Calculated properties

SiO2(101) (α-cristobalite, 4.9 single silanols/nm²), band of the Ru-O stretch of OH bonded to Ru (mixed with the Ru-O stretch of O bonded to Ru and Si; one mode per cell) at the reacting site after the step O-Ru(C5H5)* + H2O + H2O → O-Ru(OH)* + CpH + H2O (earlier: RuCp2 binds at O-H and loses Cp as CpH), cell area 1.6 nm²
functional: r²SCAN+rVV10
remark: not checked against measurements; the product may have lower forms; less sure, as it couples to atoms that were held
infrared intensity (per cell, field normal to the surface): 9.7 km/mol

fluorinated monoclinic HfO2(-111) with a surface F density of 18.3 × 10¹⁴ cm⁻², C atom (bonded to 2 H and C, and to Hf of the surface) of intact adsorbed AlEt3, surface concentration Γ = 0.76 nm⁻²
functional: HSE06 ΔSCF on r²SCAN+rVV10 geometries
remark: not checked against measurements; the surface is metastable, as it has a lower form; partly dissociated, with a bond stretched by over 18%; a bond of the surface opens
core-level C 1s binding-energy shift (relative to C bonded to 2 H, C and Al in gaseous AlEt3): 0.98 eV